Calculated properties

the reaction CH3OH* → CH3O* + H* on Mo(321) precovered with 2.4 (Cp) per nm² (1.67 nm² cell) was studied in rev-vdW-DF2 (remark: this method missed its lab check on clean surfaces' barriers; the layer has a lower arrangement that the search missed; the clean surface's cell may differ in width), where its change in apparent activation energy relative to the clean surface, both measured from the gas phase equals 0.35 eV.